First-principles data

A complex of an Al-site vacancy and Zr at the Al position (V_Al–Zr_Al) in 2H-AlN (charge -1, spin 1/2, about C1 symmetry, nucleus: Al with 4 N at 1.86 to 1.89 Å, 1.89 Å from the atom with the most spin) was studied in PBEsol on HSE06 geometries, where its net unpaired spin inside the atomic Voronoi polyhedron equals 0.004 electrons.
Within rev-vdW-DF2//r2SCAN+rVV10, the etch step *TiF2 + HF(g) → *TiF2-F + H (on 1 F) (HF splitting its H-F bond; once the site has reacted with 2 HF) on bare anatase TiO2(001) (1.28 nm² cell) (remark: not checked against measurements; other bonds change too; the product isn't quite the equation's; the surface is metastable, as it has a lower form) is found to have an energy of the product relative to the separated reactants of -0.67 eV.
Within r2SCAN ΔSCF on r2SCAN+rVV10 geometries, a Cl atom (bonded to Ge; accepting an H bond from O; one of 3 alike) of intact adsorbed GeCl4 on a-HfO₂ with OH coverage of 6.7 nm⁻² (adsorbate coverage of 0.84 per nm²) (remark: its lab check passed, but had no case like this; one small patch, and a learned potential made the glass; at best metastable, as a reacted form is lower) is found to have a Cl 2p3/2 binding energy (referenced to the vacuum level of the adsorbate-free surface, calibrated to one measured line) of 203.02 eV.
The reaction NH3(g) + CH3* → NH2* + CH4(g) (exchange with a surface group; the molecule's H atom bonds to the surface group's C atom, and the rest of the molecule stays on the surface) at a surface Ga atom on otherwise clean GaN(101̄0) with one In placed in the nearest top site of like kind that is not bonded to the site (neighbouring N site occupied by H, cell area 1.32 nm²) was studied in ωB97M-V//r2SCAN+rVV10 (remark: not checked against measurements; a higher saddle may lie on the way; the barrier may be largely the molecule's release from another site; the saddle may be that of another motion), where its forward reaction barrier from the adsorbed state equals 1.47 eV, its transition state energy with respect to the isolated reactants equals -0.16 eV and its E_a,rev (from an intermediate) equals 1.39 eV.
Within r2SCAN ΔSCF, an O atom (neighbours In at 2.13 Å (which has 5 O), In at 2.16 Å (6 O), In at 2.21 Å (6 O), In at 2.35 Å (5 O)) in amorphous In-Ga-Zn oxide (In:Ga:Zn = 3:2:1) (defect-free, quenched sample 4) (remark: not checked against measurements; a learned potential made the glass) is found to have an O 1s binding energy relative to the average for oxygen in the defect-free film of -0.31 eV.
Within TASK on r2SCAN geometries, Si-doped BP (F-43m, 3.12% of B sites substituted, 1.3×10²¹ cm⁻³) (periodic dopants in charge state q = 0, undoped lattice parameters from r2SCAN, w/o SOC) (remark: not checked against measurements) is found to have a Fermi level position above the conduction band edge of the undoped host in the rigid-band approximation (RBA) at the same electron count of 0.318 eV and a N(E_F) of the undoped host with rigid bands filled to the same electron concentration of 6.4e+21 per eV per cm³.
Within RPBE ΔSCF on r2SCAN+rVV10 geometries, a Cl atom (bonded to Ti of the surface; one of 3 alike) of reacted WCl6 (split into Cl3W (on Si and Ti) and 3 × Cl (on Ti)) on clean C54 TiSi₂(001) surface (adsorbate coverage of 0.64 per nm²) (remark: its lab check passed, but had no case like this; the thin slab distorts; the surface is metastable, as it has a lower form; other products may be lower) is found to have a Cl 2p3/2 core-level binding energy relative to E_F (calibrated against one experimental peak) of 197.89 eV.
The reaction In-O + HBr → In-Br + H-O of one molecule with one In-O bond in non-crystalline In₂O₃ (one typical site: 2.23 Å bond, attacked In with 6 O neighbors, leaving O with 4 In neighbors, angles to the bond 101°, 103° and 114°) was studied in PBE0-D3(BJ) on r2SCAN+rVV10 geometries (remark: a learned potential made the glass), where its theoretical Γ-point band gap of the cell before the molecule is introduced equals 2.91 eV.
Within rev-vdW-DF2, the band of the symmetric Si-O stretch of OH bonded to Si (mixed with the Si-O stretch of OH bonded to Si; bend of OH bonded to Si; one mode per cell) at the reacting site before the step O-H* + SiMe3Cl → O-SiMe3* + HCl on a-SiO₂ surface at a coverage of 4.1 OH/nm² (slab model with a cell area of 1.5 nm²) (remark: one small patch, and a learned potential made the glass) is found to have a ⟨d⟩ of the stretching bonds of 1.624 angstrom.
Within DFT (r2SCAN), Pb on Hf's site at the I2 stacking fault on (0001) in Hf (P63/mmc) is found to have a d_NN(Pb), site closest to fault plane of 3.173 angstrom, a shortest bond length of Pb in the bulk-like region away from the fault of 3.156 angstrom and a relaxation volume at a bulk-like site far from the fault plane of 0.6 Å3.
A complex of a Zr-site vacancy and P at the Si position (V_Zr–P_Si) in zircon-type ZrSiO₄ (charge -3, atom: O with 1 Si at 1.59 Å and 1 Zr at 2.06 Å, 2.2 Å from the defect) was studied in DFT (r2SCAN), where its ground-state partial charge on oxygen from Bader analysis equals -1.44 e and its change in O Bader charge relative to the perfect crystal equals 0.04 e.
Within rev-vdW-DF2 with HSE06 band edges, Er at the Al position (Er_Al) in InAl₃P₄ (P4̄3m, No. 215) (ordered structure, atoms exchanged with the bulk elements) (remark: the guest's 4f shell is frozen; not checked against measurements) is found to have a formation energy for E_F in the middle of the band gap of 0.04 eV and a preferred defect charge q with the electron chemical potential at mid-gap of 0.00 e.
The etch step (*Si)(*SiH)Si(OH)2 + H2O(g) + NH3(g) → (*Si)Si(OH)3 + *SiH2 + NH3(g) (H2O breaking the Si-Si chain bond, with NH3 as the proton's relay; once the site has reacted with 1 H2O) on H-terminated Si(110) (one H per surface Si atom) (lateral cell size: 1.25 nm²) was studied in HSE06-D3(BJ)//r2SCAN+rVV10 with a ωB97M-V cluster correction (remark: not checked against measurements; other bonds change too), where its E(separated products) − E(separated reactants) equals -0.50 eV, its reaction energy from separated reactants to adsorbed products equals -0.59 eV and its desorption energy of the gas-phase product equals 0.10 eV.
the reaction SiCH2CHCH2* → CH2CHCH2* + Si* on Co/Si-terminated CoSi2(110) was studied in rev-vdW-DF2 (remark: this method missed its lab check), where its intrinsic activation energy of the surface step, from the adsorbed reactant equals 0.90 eV.
Within HSE06-D3(BJ) on r2SCAN+rVV10 geometries, one B guest atom on free-standing monolayer 1H-WSe₂ with a top-and-bottom pair of V_Se (closest possible) (remark: barely checked against measurements) is found to have a BE at the most stable site (vs. gas-phase atom, positive if bound) of 6.01 eV and an energy of the most stable site referenced to the pristine-sheet adatom of -3.94 eV.
Within LAK on r2SCAN geometries, an O atom (bonded to 3 Ga at 1.85 to 1.90 Å) in amorphous Ga-Zn oxide (Ga:Zn = 5:1) (defect-free, quenched sample 5) (remark: such values missed their lab check; a learned potential made the glass) is found to have a ¹⁷O QCC (C_Q) of 4.21 MHz.